Calculated properties

InAl<sub>8</sub> in I4/mmm, (001)-oriented surface, 4.0 Å film; TASK; work function: 4.37 eV
TaV2Ge6 in C222, (001) surface, 6.6 Å film; GGA-PBEsol; work function: 4.44 eV
Ti<sub>2</sub>Ni<sub>3</sub>Si<sub>4</sub> in P-3m1, (11-20)-oriented surface, 3.8 Å film; GGA-PBEsol; work function: 4.43 eV
L12 Mn<sub>3</sub>Sb, (111)-oriented surface, 8.7 Å film; r²SCAN; work function: 4.17 eV
vanadium(III) chloride (VCl<sub>3</sub>) in C2/m, ultrathin sheet, 2 layers; LDA; work function: 5.93 eV
TaSn<sub>2</sub> in I4/mcm, (101)-oriented surface, 8.6 Å film; r2SCAN+SOC; work function: 4.36 eV
Ca<sub>2</sub>MgCu<sub>4</sub> in I4/mcm, (101)-oriented surface, 6.0 Å film; r²SCAN; work function: 3.42 eV
Ti<sub>2</sub>CoIn in C2/m, (100)-oriented surface, 18.5 Å film; HSE; work function: 2.97 eV
Ru2CoNiGe4 in Cm, (010) surface, 3.7 Å film; r²SCAN; work function: 4.84 eV
AuSb in Pnma, (001)-oriented surface, 11.2 Å film; r²SCAN (remark: doubtful); work function: 4.94 eV
AgBrCl in Cm, ultrathin sheet, 2 layers; mBEEF (remark: doubtful); work function: 6.71 eV
SrAgCu<sub>2</sub>Sb<sub>2</sub> in P-3m1, (10-10)-oriented surface, 3.8 Å film; HISS (remark: doubtful); work function: 4.50 eV